Calculated properties

NbWMo5 (Fmm2), +0.8% uniaxial strain along [001] / MS2 / density of states within about 0.2 eV of the Fermi level: 0.500 states/eV per atom
PdNiGeSi (#11) / vdW-DF-cx / density of states within about 0.2 eV of the Fermi level: 0.360 states/eV per atom
WTa (Cmmm) / GGA-PBEsol / density of states within about 0.2 eV of the Fermi level: 0.752 states/eV per atom / mean Fermi velocity: 6.381 10⁵ m/s
MoVP₂I₂ (#187), under an applied pressure of 1 GPa / GGA-PBEsol / density of states within about 0.2 eV of the Fermi level: 1.579 states/eV per atom / spin polarisation near the Fermi level: -0.20 % / largest spin moment on one atom: 0.158 μB
Ti₄GaC₂Bi (#187), uniaxially strained by +1.5% along [0001], zero transverse strain / GGA-PBEsol / density of states within about 0.2 eV of the Fermi level: 0.486 states/eV per atom
Pd2GeSi (Pmn21) / vdW-DF-cx / density of states within about 0.2 eV of the Fermi level: 0.247 states/eV per atom
Ti₂Sn (#194) / revPBE (remark: doubtful) / density of states within about 0.2 eV of the Fermi level: 0.581 states/eV per atom
LiAg₇ (#225) / r²SCAN / density of states within about 0.2 eV of the Fermi level: 0.257 states/eV per atom